DFT results

intermetallic Co4Rh (space group I4/m), biaxial ε_∥ = +2%, (001) plane by DFT-r2SCAN → unit-cell edge length a 5.822 angstrom, c 3.476 angstrom, ρ 9.545 g/cm³, nearest-neighbor distance averaged over all atoms 2.510 angstrom, minimum distance from Rh to its nearest neighbors 2.557 angstrom, longest Rh–X distance (X = first-shell neighbor) 2.588 angstrom
intermetallic Cu3PtCd8 (space group Pm-3m) by PET-OMAD-S (machine-learned potential) → formation enthalpy 0.05 eV/atom
ordered BeS0.5Se0.5 (space group I-42d) by DFT-PBEsol (remark: without LO-TO splitting) → ω_max(Γ) 636 cm-1
L10 NiFe (space group P4/mmm), biaxial ε_∥ = +0.5%, (110) plane by DFT-PBEsol → theoretical band gap 0.00 eV
InAsSnS (space group R3m) by DFT-r2SCAN → theoretical band gap 0.00 eV
MgCdHg2S4 (space group Pm) by DFT-r2SCAN → average nearest-neighbor distance around Mg (CN = 4) 2.462 angstrom, average nearest-neighbor distance around Cd (CN = 4) 2.536 angstrom
magnesium beryllium zinc selenide (MgBeZn2Se4) (space group R3m), in the MgBeZn2S4 lattice by LMBJ → theoretical smallest valence-to-conduction band gap at the same k-point 3.678 eV
Pd2AgGa (space group P4/mmm) by DFT (LDA) → average volume per atom 14.4 Å^3/atom